Computed values

gaseous Ta(NEt)F3 (name: (ethylimido)trifluorotantalum) was studied in binary-encounter-Bethe (BEB) theory on Hartree-Fock orbitals with an ωB97M-V threshold (remark: not checked against measurements; Hartree-Fock's electronic state may differ from DFT's), where its total electron-impact ionization cross section at 70 eV equals 13.0 Å², its total electron-impact ionization cross section at 100 eV equals 13.3 Å², its total electron-impact ionization cross section at 200 eV equals 11.4 Å², its total electron-impact ionization cross section at 500 eV equals 7.18 Å² and its total electron-impact ionization cross section at 1000 eV equals 4.48 Å².

the solution-phase reaction HF + [SnF(OH)<sub>5</sub>]²⁻ → H<sub>2</sub>O + [SnF<sub>2</sub>(OH)<sub>4</sub>]²⁻ (solvent: water) was studied in ωB97M-V/SMD//B3LYP-D4 with 12 explicit outer waters (remark: not checked against measurements, and ωB97M-V/SMD's mean absolute error on binding constants is 1.8 log units), where its log10 of the equilibrium constant at 25 °C equals 6.8 and its standard Gibbs energy of reaction at 25 °C equals -38.6 kJ/mol.

Within r²SCAN-D4/SMD//B3LYP-D4, H<sub>3</sub>O⁺-assisted hydrolytic B–F bond scission in aqueous [BF<sub>3</sub>–F]⁻ (extra explicit H2O: 3, etchant: 1 mol/L, pathway: direct, no adduct) (remark: this method missed its lab check; the change with temperature is unreliable) is found to have a log10 of the Eyring rate per bond in s⁻¹ (80 °C, 1 mol/L of etchant) of -5.4 and a log10 of the Eyring rate per bond in s⁻¹ (160 °C, 1 mol/L of etchant) of -3.3.

Within DFT (r2SCAN), V_O in a-In-Ga-Zn-O (In:Ga:Zn = 1:3:2) (168-atom supercell, sample 8) (remark: a learned potential made the glass; not checked against measurements; the RPA puts such levels lower in energy) is found to have a transition level below conduction band (+2/0, between each charge's most stable site) of -0.27 eV.

The reaction Ru(EtCp)(dmpd) → C14H19Ru* + H* (by C-H scission; Ru(EtCp)(dmpd) = (2,4-dimethylpentadienyl)(ethylcyclopentadienyl)ruthenium) at a full inhibitor layer of (dimethylamino)trimethylsilane (bound by SiMe3(NMe2) → SiC5H14N* + ½ H2; 1.9 per nm²), less one molecule per cell, on clean Ru(0001) surface (1.57 nm² supercell) was studied in rev-vdW-DF2//r²SCAN+rVV10 (remark: not checked against measurements; an unconfirmed saddle), where its transition-state energy (relative to the separated reactants) equals -1.04 eV, its activation barrier (from the adsorbed state) equals 0.05 eV and its shift of the transition-state energy by the inhibitor (inhibited less uninhibited surface, each at its best site) equals 0.12 eV.

Within PBE0-D3(BJ) on r²SCAN+rVV10 geometries, the reaction Al-O + CH3OH → Al-OCH3 + H-O of one molecule with one Al-O bond in amorphous Al2O3 (at one 2.08 Å bond picked for a low transition state, with the attacked Al bonded to 5 O, and the leaving O to 3 Al at angles of 88° and 125° to the bond) (remark: a learned potential made the glass) is found to have a calculated gap of the cell at Γ (before the molecule comes) of 6.23 eV and a calculated gap of the cell at Γ (with the molecule beside it, before it reacts) of 6.42 eV.

monoclinic (P21/c) HfO2 with La on 12.5% of the cation sites and compensating vacancies on 3.12% of the O sites (clamped to the polar phase's (001) plane at 0% biaxial strain, in its own lowest orientation, one quasi-random Hf28La4O62 cell) was studied in r²SCAN+rVV10 (remark: not checked against measurements), where its mean static permittivity (at fixed strain) equals 18.4, its static permittivity normal to the film (at fixed strain, with its long axis along the film's normal and its twofold axis in the film's plane) equals 16.2, its mean optical permittivity equals 4.54, its lowest principal static permittivity (at fixed strain) equals 16.0, its middle principal static permittivity (at fixed strain) equals 19.2 and its highest principal static permittivity (at fixed strain) equals 20.0.

the hcp Ru(0001) / about 10 Å of melt-quenched Ti2ON / hcp Ru(0001) junction (mean of 3 small samples, listed from the bottom up, close-packed rows parallel) was studied in DFT (r2SCAN) (remark: this method missed its lab check; a learned potential made the glass; the film is partly ordered), where its rigid work of separation (at the weakest rigid cut) equals 3.58 J/m² and its relaxed work of separation (at the weakest rigid cut) equals 1.72 J/m².

the reaction Ta(CH3)3Cl2(g) + 4 [Al(CH3)2Cl]2(g) → Al3Ta(s) + 5 Al(CH3)Cl2(g) + 14 CH3(g) was studied in ωB97M(2) with measured sublimation enthalpies and rev-vdW-DF2's formation energy of the solid (remark: the same calculation in ωB97M-V missed its lab check), where its reaction enthalpy at 298 K equals 28.06 eV.

Within r²SCAN-D4//PBE0-D3(BJ), the gas-phase reaction SiH3(NC4H8) → SiH2 + pyrrolidine (NC4H8: pyrrolidino) (remark: not checked against measurements; the saddle lies below the separated products) is found to have an activation enthalpy at 298 K (one step) of 255.3 kJ/mol.

Within ωB97X-D3(BJ), gaseous Hf(SH)4 (name: tetrakis(sulfanyl)hafnium) is found to have a Hirshfeld charge on the Hf atom of 0.53 e and a Hirshfeld charge on each sulfanyl ligand of -0.13 e.

the gas-phase dissociative ionization e⁻ + SiCpH3 → SiH3 + Cp⁺ + 2 e⁻ was studied in B2GP-PLYP-D3(BJ)//ωB97X-D3(BJ) (remark: not checked against measurements), where its thermochemical threshold energy at 0 K equals 11.18 eV.

Ir(111) with adsorbed RuO<sub>4</sub> and no other surface species or termination layer (undissociated, 0.98 molecules/nm²) was studied in rev-vdW-DF2 (remark: the same calculation in r2SCAN+rVV10 missed its lab check; at best metastable, as a reacted form is lower in r2SCAN+rVV10), where its adsorption energy (negative if bound) equals -2.90 eV.

gaseous SnCl2I2 (name: dichlorodiiodotin) was studied in binary-encounter-Bethe (BEB) theory on Hartree-Fock orbitals with an ωB97M-V threshold (remark: not checked against measurements), where its electron-impact ionization rate coefficient (Maxwellian electrons, kT = 2 eV) equals 5.4e-16 m³/s, its electron-impact ionization rate coefficient (Maxwellian electrons, kT = 3 eV) equals 4.7e-15 m³/s, its electron-impact ionization rate coefficient (Maxwellian electrons, kT = 5 eV) equals 3e-14 m³/s and its electron-impact ionization rate coefficient (Maxwellian electrons, kT = 10 eV) equals 1.5e-13 m³/s.

As substituting for Si at the Σ13 (510)[001] symmetric tilt grain boundary in diamond-cubic Si (substituting for Si 0.3 Å from the boundary plane, charge 0, one solute atom per 1.51 nm²) was studied in DFT (r2SCAN) (remark: not checked against measurements; a carrier is delocalized, so it depends on the cell's size), where its segregation energy from a substitutional site in bulk Si (negative if bound) equals -0.09 eV.

Within r²SCAN+rVV10, P42/nmc tetragonal ZrO<sub>2</sub>, In on 12.5% of cation sites, compensating O vacancies on 3.12% of O sites (zero pressure, one Zr<sub>28</sub>In<sub>4</sub>O<sub>62</sub> SQS) is found to have a mean Bader charge of In of 2.00 e, a mean Bader charge of Zr of 2.69 e and a mean Bader charge of O of -1.34 e.